{"formula": "amorphous oxide of In and Ga in the atomic ratio 1:5", "case": "Ga atom (bonded to 4 O; 3.53 Å from the defect) at interstitial H (charge -1; as H on metal; nearest metals In at 1.8 Å, Ga at 2.5 Å, Ga at 2.7 Å, Ga at 2.9 Å and Ga at 3.0 Å)", "xc": "HSE06 on r2SCAN geometries", "remark": "such values missed their lab check; a learned potential made the glass; usually not the lowest form at this charge", "C_Q(⁷¹Ga) [MHz]": 13.2}
{"formula": "layered hexagonal GaN co-doped with 12.5 cat% Ca and 12.5 cat% Sn, held flat", "case": "zero pressure, one Ga36Ca6Sn6N48 SQS", "xc": "r²SCAN", "remark": "the same calculation in HSE06 missed its lab check", "calculated band gap (counting any defect levels) [eV]": 0.9}
{"formula": "amorphous oxide of In and Ga in the atomic ratio 2:1", "case": "O atom (bonded to 3 In and 1 Ga; to 3 In without the defect; 3.44 Å from the defect) at an O vacancy (charge 0; the missing O was bonded to 2 In and 2 Ga; nearest metals In at 1.7 Å, Ga at 1.7 Å, In at 2.1 Å, Ga at 2.9 Å and Ga at 3.6 Å)", "xc": "LAK on r2SCAN geometries", "remark": "such values missed their lab check; a learned potential made the glass; includes a lasting rearrangement of the glass", "¹⁷O quadrupolar coupling constant C_Q [MHz]": 3.51}
{"formula": "bare (1-102)-oriented α-Al2O3 substrate", "case": "ordered monolayer of the sulfonic acid C18H38O3S (R-SO3H → RSO3* + H*, R = octadecyl, H* on a surface anion), surface density 2.74 molecules per nm², 2 in each cell", "xc": "rev-vdW-DF2", "tail gauche bond count [per cell]": 0, "mean molecule–substrate bond count [per molecule]": 2, "average adsorbate–substrate bond length d(O–Al) [Å]": 1.92}
{"formula": "hydroxylated hexagonal La2O3(0001), with 10.0 OH per nm²", "case": "band of the bend of OH bonded to three La (the highest in wavenumber of 3 such; one mode per cell) at the reacting site before the step O-H* + MoO2Cl2 → O-MoO2Cl* + HCl, 1.2 nm² cell", "xc": "r2SCAN+rVV10", "remark": "such values missed their lab check in r2SCAN+rVV10; one of several forms of this termination", "harm. freq. [cm-1]": 730, "harmonic wavenumber after deuteration (H → D) [cm-1]": 527}
{"formula": "VN", "sg": "P-6m2", "case": "Si on V's site, rich limits set by the pure elements or spontaneous vacancies, ignoring other compounds", "xc": "r²SCAN", "remark": "not checked against measurements", "Si impurity formation energy in the V-rich limit, referenced to bulk Si [eV]": 4.03, "Si impurity formation energy in the N-rich limit, referenced to bulk Si [eV]": 1.32}
{"formula": "gas-phase ligand exchange Ti(N(CH3)2)2Cl2 + Si2H6 → TiH(N(CH3)2)2Cl + SiH3SiH2Cl", "xc": "r2SCAN-D4//ωB97X-D3(BJ)", "remark": "not checked against measurements; the saddle lies below the separated products", "enthalpy barrier at 298 K with respect to the free reactants on the singlet potential energy surface [kJ/mol]": 113.2}
{"formula": "amorphous oxide of Ga and Zn in the atomic ratio 5:1", "case": "Zn atom (bonded to 4 O at 1.92 to 2.24 Å), defect-free, melt-quenched sample 4", "xc": "LAK on r2SCAN geometries", "remark": "such values missed their lab check; a learned potential made the glass; the sign means little, as η is near 1", "⁶⁷Zn NMR quadrupolar coupling parameter C_Q [MHz]": -20.5}
{"formula": "gallium on the silicon site near the interface of Si3N4 on polar-face Al0.25Ga0.75N", "case": "4.0 Å inside a-Si3N4, from interface 1, the metal face (0001) of Al0.25Ga0.75N against Si3N4, at a 4-fold N-coordinated site", "xc": "HSE", "remark": "one site in one model; a metastable level; its rebonding leaves an atom further out short of a bond; involves a charge at which the stack's own anions bond to each other; this method missed its lab check", "+1/0 trap level above the Al0.25Ga0.75N valence band edge [eV]": 1.00, "EC − Et (+1/0, Al0.25Ga0.75N) [eV]": 2.73, "E(+1/0) − EV, with EV of amorphous Si3N4 [eV]": 0.42, "CTL (+1/0) depth below the a-Si3N4 CBM [eV]": 4.02}
{"formula": "2H-AlN", "case": "substitutional Ir impurity at the Al site (IrAl), charge -1, spin 3/2, about C3v symmetry, nucleus: Al with 4 N at 1.89 Å, 5.12 Å from the atom with the most spin", "xc": "DD-PBE0 on HSE06 geometries", "aluminum-27 nuclear quadrupole coupling eQV_zz/h [MHz]": 0.81, "integrated spin magnetization in the atom's Voronoi volume [electrons]": 0.004}
{"formula": "HfSiO4", "sg": "No. 141", "case": "substitutional Bi impurity at the Hf site (BiHf), charge 0, spin 1/2, about D2d symmetry, nucleus: Hf with 8 O at 2.10 to 2.29 Å, 3.65 Å from the atom with the most spin, mean of 4 alike", "xc": "PBEsol on HSE06 geometries", "integrated spin magnetization in the atom's Voronoi volume [electrons]": -0.001}
{"formula": "Mo2C", "sg": "Pbcn", "case": "dissolved Sb, rich limits set by the pure elements or spontaneous vacancies, ignoring other compounds", "xc": "PBEsol on r2SCAN geometries", "remark": "the same calculation in r2SCAN missed its lab check; this route is in doubt", "equilibrium Ea for Mo-vacancy-assisted diffusion from the ground-state site, Mo-rich [eV]": 5.06, "equilibrium activation energy for diffusion by the Mo vacancy mechanism, relative to its most stable site (C-rich limit) [eV]": 4.75}
{"formula": "hydroxylated monoclinic HfO2(-111), with 2.3 terminal OH and 2.3 bridging OH per nm²", "case": "surface O atom (bonded to 2 Hf, and to Zn of the adsorbate; 0.6 Å below the adsorbate-free surface's top heavy atom) beside the adsorbed product of the step O-H* + O-ZnEt* → (O)2Zn* + C2H6 (earlier: ZnEt2 binds at O-H and loses Et as C2H6), coverage 0.76 per nm²", "xc": "r2SCAN+rVV10", "remark": "the product may have lower forms", "length of the shortest oxygen–hafnium bond [Å]": 2.13, "maximum O–Hf bond length [Å]": 2.18, "oxygen–zinc bond distance to the adsorbate [Å]": 1.79}
{"formula": "near-interface H interstitial in Si2N2O/Si(001)", "case": "d = 8.4 Å into Si from interface 1, 2-fold Si coordination for q = +1, 1-fold for q = -1", "xc": "TASK", "remark": "one site in one model; shallow levels aren't counted", "preferred charge state for a Fermi level at the Si valence-band edge [e]": 1, "most stable charge state for a Fermi level at the Si conduction-band edge [e]": -1}
{"formula": "CdTe (F-43m) with Sb on 3.12% of the Te sites (4.5×10²⁰ cm⁻³)", "case": "periodic array of neutral dopants, at the undoped r2SCAN+rVV10 lattice, no spin-orbit coupling", "xc": "r²SCAN", "remark": "not checked against measurements", "hole–dopant scattering potential (rms matrix element × cell volume) for states 0.48 Å⁻¹ apart and 0.18 eV from the band edge [eV Å³]": 140}
{"formula": "OH-terminated amorphous InGaZnO4 (6.9 OH nm⁻²)", "case": "band of the wag of SiH2 bonded to two O (one mode per cell) at the reacting site after the step O-SiH2(NHtBu)* + H2O → O-SiH2(OH)* + tBuNH2 (earlier: SiH2(NHtBu)2 binds at O-H and loses NHtBu as tBuNH2), cell area 1.2 nm²", "xc": "r2SCAN+rVV10", "remark": "not checked against measurements; one small patch, and a learned potential made the glass; the product may have lower forms", "out-of-plane IR intensity per cell [km/mol]": 18}